Simulation summary

Cu<sub>2</sub>SrGeS<sub>4</sub> (I-42m) by DFT (r2SCAN) => E(VB) − E(VB−1) 0.71 eV
HoLi<sub>2</sub>SbS<sub>4</sub> (P2/m) by DFT (r2SCAN) => E(VB) − E(VB−1) 1.53 eV
BaB<sub>2</sub>S<sub>4</sub> (Cc) by DFT (r2SCAN) => E(VB) − E(VB−1) 0.02 eV
Ag2Al2Te3Se (C2) by r2SCAN+rVV10 => E(VB) − E(VB−1) 0.14 eV
Cd<sub>2</sub>PbCl<sub>6</sub> (P-31m) by r2SCAN+rVV10 => E(VB) − E(VB−1) 0.56 eV
Al<sub>4</sub>CdAs<sub>4</sub>Se (R3m) by DFT (r2SCAN) => E(VB) − E(VB−1) 0.00 eV
NbBiSrBaO<sub>6</sub> (P222) by DFT (r2SCAN) => E(VB) − E(VB−1) 0.00 eV
C10H16O5 (P-1) by r2SCAN+rVV10 => E(VB) − E(VB−1) 0.08 eV